Q: What does DFT (r2SCAN) give for LaPtPdAl2 in P4/nmm?
A: The a-axis lattice constant is 4.419 Å, the cell length c is 10.03 Å, the ρ is 8.380 g cm⁻³, the average distance from each atom to its closest neighbor is 2.681 Å and the minimum interatomic distance is 2.490 Å.

Q: What does r2SCAN+rVV10 give for Pb₄SnGeBr₁₂ in No. 12?
A: The average electron effective mass is 0.50 m_0.

Q: What does DFT (PBEsol) give for Sr₂Bi₂O₂Te₃ in No. 12?
A: The softest optical mode frequency at q = 0 (negative if unstable) is 46.21 1/cm.

Task: estimate the DFT (PBEsol) result for BaSr₃CaZn in No. 139.
Answer: E_f -0.05 eV atom⁻¹